HgMgSe2 (Pmc21), +3.6% biaxial strain in the (001) plane, other dimensions held by PET-OMAD-S+D3(BJ) (machine-learned potential) => ΔE vs. the undeformed cell 22.82 meV atom⁻¹, mean in-plane stress σ∥ (positive = tensile) 3.566 GPa
CaGe3S4 (Pm), +2.4% biaxial strain in the (010) plane by BEEF-vdW => ΔE vs. the undeformed cell 4.037 meV atom⁻¹, mean in-plane stress σ∥ (positive = tensile) 1.146 GPa
Nb₂WCN₂ (#38), shear strain of +3% between the [010] and [001] directions by PET-OMat-S (machine-learned potential) => ΔE vs. the undeformed cell 5.962 meV atom⁻¹, τ 5.751 GPa
delafossite AgAlO₂ (#166), (101̄0) plane strained biaxially by +1.5%, remaining dimensions unchanged by GGA-PBEsol => ΔE vs. the undeformed cell 6.486 meV atom⁻¹, mean in-plane stress σ∥ (positive = tensile) 6.487 GPa
TiMoS₄ (#160), uniaxial [11̄00] strain of -2.4% by GFN1-xTB (tight binding) (remark: doubtful: it relaxed to a cell whose proportions differ from the given one's by over 8%) => ΔE vs. the undeformed cell 3.876 meV atom⁻¹, uniaxial stress (tension positive) -3.052 GPa
MgCd₂HgSe₄ (#121), -1.2% isotropic strain within the (001) plane by OFR2 => ΔE vs. the undeformed cell 1.229 meV atom⁻¹, mean in-plane stress σ∥ (positive = tensile) -0.505 GPa
β-Ge₃N₄, (101̄0) plane strained biaxially by -3%, remaining dimensions unchanged by r²SCAN => ΔE vs. the undeformed cell 34.93 meV atom⁻¹, mean in-plane stress σ∥ (positive = tensile) -16.04 GPa
In5P4Sb (Imm2), -1.2% biaxial strain in the (100) plane by MACE-MPA-0 (machine-learned potential) => ΔE vs. the undeformed cell 2.660 meV atom⁻¹, mean in-plane stress σ∥ (positive = tensile) -1.267 GPa
GdGa₃O₆ (#146), uniaxial [0001] strain of +1.2% by PET-OMat-S (machine-learned potential) => ΔE vs. the undeformed cell 0.905 meV atom⁻¹, uniaxial stress (tension positive) 2.001 GPa
Cs₂GeP₂ (#72), (100) plane strained biaxially by -3.6%, remaining dimensions unchanged by DFT-LDA => ΔE vs. the undeformed cell 20.09 meV atom⁻¹, mean in-plane stress σ∥ (positive = tensile) -3.003 GPa
Al₂NP (#156), +0.5% isotropic strain within the (0001) plane by PET-OMAD-S (machine-learned potential) => ΔE vs. the undeformed cell 0.449 meV atom⁻¹, mean in-plane stress σ∥ (positive = tensile) 0.956 GPa
YZnPO (R-3m), +2.25% shear strain between [1-100] and [11-20] by r²SCAN => ΔE vs. the undeformed cell 1.651 meV atom⁻¹, τ 1.431 GPa
CuAlS₂ (#194), uniaxial [112̄0] strain of -1.2% by GAM => ΔE vs. the undeformed cell 0.842 meV atom⁻¹, uniaxial stress (tension positive) -1.094 GPa
2H-WSe₂ (#194), shear strain of +5.4% between the [112̄0] and [0001] directions by rev-vdW-DF2 => ΔE vs. the undeformed cell 2.884 meV atom⁻¹, τ 0.758 GPa
Sb₂S₂Te (#166), -1.5% isotropic strain within the (0001) plane by rev-vdW-DF2 => ΔE vs. the undeformed cell 3.625 meV atom⁻¹, mean in-plane stress σ∥ (positive = tensile) -1.362 GPa
Cs₃RbCu₂P₂ (#6), (100) plane strained biaxially by -3.6%, remaining dimensions unchanged by SevenNet-l3i5 (machine-learned potential) (remark: doubtful: it relaxed to a cell whose proportions differ from the given one's by over 8%) => ΔE vs. the undeformed cell 11.21 meV atom⁻¹, mean in-plane stress σ∥ (positive = tensile) -1.712 GPa
Mg5S4Te (I-4m2), +1% biaxial strain in the (001) plane by MACE-MPA-0 (machine-learned potential) => ΔE vs. the undeformed cell 0.651 meV atom⁻¹, mean in-plane stress σ∥ (positive = tensile) 0.410 GPa
Ag₇Sn (#225), +1.5% isotropic strain within the (111) plane by SevenNet-0 (machine-learned potential) => ΔE vs. the undeformed cell 2.038 meV atom⁻¹, mean in-plane stress σ∥ (positive = tensile) 1.137 GPa
ilmenite-type ZnSiO3 (R-3), -0.75% uniaxial strain along [1-100] by GGA-PBEsol => ΔE vs. the undeformed cell 0.527 meV atom⁻¹, uniaxial stress (tension positive) -2.472 GPa
CaGeO3 perovskite (Pnma), -0.5% uniaxial strain along [001] by SevenNet-l3i5 (machine-learned potential) => ΔE vs. the undeformed cell 0.190 meV atom⁻¹, uniaxial stress (tension positive) -1.121 GPa
Ge3Si (R3m), -1% biaxial strain in the (0001) plane by DFT-LDA => ΔE vs. the undeformed cell 2.541 meV atom⁻¹, mean in-plane stress σ∥ (positive = tensile) -1.894 GPa
TiNBr (R-3m), -2% uniaxial strain along [11-20] by vdW-DF-cx => ΔE vs. the undeformed cell 2.957 meV atom⁻¹, uniaxial stress (tension positive) -2.927 GPa
antiperovskite Sr₃PbO (#221), (110) plane strained biaxially by +2%, remaining dimensions unchanged by HISS+SOC => ΔE vs. the undeformed cell 8.077 meV atom⁻¹, mean in-plane stress σ∥ (positive = tensile) 2.231 GPa
CdHg2ZnS4 (Cm), -1.5% uniaxial strain along [100], other dimensions held by GGA-PBEsol => ΔE vs. the undeformed cell 1.752 meV atom⁻¹, uniaxial stress (tension positive) -1.603 GPa